Simulation summary

Within scalar-relativistic r²SCAN, the Zr + Pb system (two neutral atoms in free space) (lowest electronic state found, relative to the separate atoms) (remark: not checked against measurements; r2SCAN's free Zr atom has a configuration that isn't the lowest in CCSD(T); lacks spin-orbit coupling, which matters here) is found to have a pair interaction energy at an interatomic distance of 1.1 Å of 189.3 eV, a pair interaction energy at an interatomic distance of 1.2 Å of 126.4 eV, a pair interaction energy at an interatomic distance of 1.3 Å of 85.56 eV, a pair interaction energy at an interatomic distance of 1.4 Å of 58.26 eV, a pair interaction energy at an interatomic distance of 1.5 Å of 39.44 eV and a pair interaction energy at an interatomic distance of 1.6 Å of 26.34 eV.
an isolated pair of neutral V and Ag atoms (lowest electronic state found, relative to the separate atoms) was studied in scalar-relativistic MP2 (remark: not checked against measurements), where its pair interaction energy at an interatomic distance of 1.3 Å equals 32.25 eV, its pair interaction energy at an interatomic distance of 1.4 Å equals 21.11 eV, its pair interaction energy at an interatomic distance of 1.5 Å equals 13.52 eV, its pair interaction energy at an interatomic distance of 1.6 Å equals 8.674 eV, its pair interaction energy at an interatomic distance of 2.2 Å equals -1.057 eV and its pair interaction energy at an interatomic distance of 2.4 Å equals -1.476 eV.
Within scalar-relativistic MP2, the Cl + Mo system (two neutral atoms in free space) (lowest electronic state found, relative to the separate atoms) (remark: not checked against measurements) is found to have a pair interaction energy at an interatomic distance of 1.3 Å of 29.41 eV, a pair interaction energy at an interatomic distance of 1.4 Å of 18.13 eV, a pair interaction energy at an interatomic distance of 1.5 Å of 10.57 eV, a pair interaction energy at an interatomic distance of 1.6 Å of 5.422 eV, a pair interaction energy at an interatomic distance of 1.8 Å of -0.519 eV and a pair interaction energy at an interatomic distance of 2 Å of -2.996 eV.
the Cu + Pb system (two neutral atoms in free space) (lowest electronic state found, relative to the separate atoms) was studied in scalar-relativistic Hartree-Fock (remark: not checked against measurements), where its pair interaction energy at an interatomic distance of 0.8 Å equals 510.7 eV and its pair interaction energy at an interatomic distance of 0.9 Å equals 317.6 eV.
the Ar + Ti system (two neutral atoms in free space) (lowest electronic state found, relative to the separate atoms) was studied in scalar-relativistic ωB97M-V (remark: not checked against measurements), where its pair interaction energy at an interatomic distance of 0.2 Å equals 7687.0 eV, its pair interaction energy at an interatomic distance of 0.25 Å equals 4937.0 eV, its pair interaction energy at an interatomic distance of 0.3 Å equals 3255.8 eV, its pair interaction energy at an interatomic distance of 0.35 Å equals 2227.9 eV, its pair interaction energy at an interatomic distance of 0.4 Å equals 1582.8 eV and its pair interaction energy at an interatomic distance of 0.45 Å equals 1153.4 eV.
the Cu + Sr system (two neutral atoms in free space) (lowest electronic state found, relative to the separate atoms) was studied in scalar-relativistic ωB97M-V (remark: not checked against measurements), where its pair interaction energy at an interatomic distance of 0.25 Å equals 11159.3 eV, its pair interaction energy at an interatomic distance of 0.3 Å equals 7251.2 eV, its pair interaction energy at an interatomic distance of 0.35 Å equals 4824.8 eV, its pair interaction energy at an interatomic distance of 0.4 Å equals 3366.7 eV, its pair interaction energy at an interatomic distance of 0.45 Å equals 2410.2 eV and its pair interaction energy at an interatomic distance of 0.5 Å equals 1756.0 eV.
Within scalar-relativistic ωB97M-V, the Zn + Mo system (two neutral atoms in free space) (lowest electronic state found, relative to the separate atoms) (remark: not checked against measurements) is found to have a pair interaction energy at an interatomic distance of 2.2 Å of 0.789 eV, a pair interaction energy at an interatomic distance of 2.4 Å of 0.088 eV and a pair interaction energy at an interatomic distance of 2.6 Å of -0.187 eV.
an isolated pair of neutral Mo and Rh atoms (lowest electronic state found, relative to the separate atoms) was studied in scalar-relativistic CCSD(T) (remark: not checked against measurements; less sure, as one determinant describes the pair poorly), where its pair interaction energy at an interatomic distance of 1 Å equals 185.3 eV, its pair interaction energy at an interatomic distance of 1.8 Å equals -0.726 eV and its pair interaction energy at an interatomic distance of 2 Å equals -2.224 eV.
Within scalar-relativistic CCSD(T), the Sc + Au system (two neutral atoms in free space) (lowest electronic state found, relative to the separate atoms) (remark: not checked against measurements) is found to have a pair interaction energy at an interatomic distance of 1 Å of 156.8 eV, a pair interaction energy at an interatomic distance of 1.1 Å of 99.32 eV, a pair interaction energy at an interatomic distance of 1.2 Å of 63.46 eV, a pair interaction energy at an interatomic distance of 1.3 Å of 40.74 eV, a pair interaction energy at an interatomic distance of 1.4 Å of 26.17 eV and a pair interaction energy at an interatomic distance of 1.5 Å of 16.56 eV.
the Ar + Zn system (two neutral atoms in free space) (lowest electronic state found, relative to the separate atoms) was studied in scalar-relativistic MP2 (remark: not checked against measurements), where its pair interaction energy at an interatomic distance of 1.1 Å equals 54.12 eV, its pair interaction energy at an interatomic distance of 1.2 Å equals 36.34 eV, its pair interaction energy at an interatomic distance of 1.3 Å equals 24.48 eV, its pair interaction energy at an interatomic distance of 1.4 Å equals 16.63 eV, its pair interaction energy at an interatomic distance of 1.5 Å equals 11.46 eV and its pair interaction energy at an interatomic distance of 1.6 Å equals 8.037 eV.
the Al + Xe system (two neutral atoms in free space) (lowest electronic state found, relative to the separate atoms) was studied in scalar-relativistic PBE0 (remark: not checked against measurements), where its pair interaction energy at an interatomic distance of 0.6 Å equals 788.8 eV, its pair interaction energy at an interatomic distance of 0.7 Å equals 485.8 eV, its pair interaction energy at an interatomic distance of 0.8 Å equals 303.4 eV, its pair interaction energy at an interatomic distance of 0.9 Å equals 197.1 eV, its pair interaction energy at an interatomic distance of 1 Å equals 133.9 eV and its pair interaction energy at an interatomic distance of 1.1 Å equals 94.24 eV.
Within scalar-relativistic CCSD(T), an isolated pair of neutral O and Cu atoms (lowest electronic state found, relative to the separate atoms) (remark: not checked against measurements) is found to have a pair interaction energy at an interatomic distance of 0.9 Å of 45.40 eV, a pair interaction energy at an interatomic distance of 1 Å of 25.81 eV, a pair interaction energy at an interatomic distance of 1.1 Å of 13.72 eV, a pair interaction energy at an interatomic distance of 1.2 Å of 6.262 eV, a pair interaction energy at an interatomic distance of 1.3 Å of 1.806 eV and a pair interaction energy at an interatomic distance of 1.4 Å of -0.663 eV.
Within scalar-relativistic r²SCAN, the Al + Tc system (two neutral atoms in free space) (lowest electronic state found, relative to the separate atoms) (remark: not checked against measurements; r2SCAN's free Tc atom has a configuration that isn't the lowest in CCSD(T)) is found to have a pair interaction energy at an interatomic distance of 0.9 Å of 152.8 eV, a pair interaction energy at an interatomic distance of 1 Å of 97.91 eV, a pair interaction energy at an interatomic distance of 1.1 Å of 62.42 eV, a pair interaction energy at an interatomic distance of 1.2 Å of 39.79 eV, a pair interaction energy at an interatomic distance of 1.3 Å of 25.09 eV and a pair interaction energy at an interatomic distance of 1.4 Å of 15.70 eV.
the Si + Cr system (two neutral atoms in free space) (lowest electronic state found, relative to the separate atoms) was studied in scalar-relativistic PBE0 (remark: not checked against measurements), where its pair interaction energy at an interatomic distance of 1.6 Å equals 3.342 eV, its pair interaction energy at an interatomic distance of 1.8 Å equals 0.405 eV and its pair interaction energy at an interatomic distance of 2 Å equals -0.846 eV.
Within scalar-relativistic CCSD(T), the Ne + Ir system (two neutral atoms in free space) (lowest electronic state found, relative to the separate atoms) (remark: not checked against measurements) is found to have a pair interaction energy at an interatomic distance of 0.7 Å of 353.0 eV and a pair interaction energy at an interatomic distance of 0.8 Å of 213.3 eV.
Within scalar-relativistic PBE0, an isolated pair of neutral Rb and Zr atoms (lowest electronic state found, relative to the separate atoms) (remark: not checked against measurements) is found to have a pair interaction energy at an interatomic distance of 1.3 Å of 63.05 eV, a pair interaction energy at an interatomic distance of 1.4 Å of 43.25 eV, a pair interaction energy at an interatomic distance of 1.5 Å of 29.89 eV, a pair interaction energy at an interatomic distance of 1.6 Å of 20.53 eV, a pair interaction energy at an interatomic distance of 1.8 Å of 9.508 eV and a pair interaction energy at an interatomic distance of 2 Å of 4.268 eV.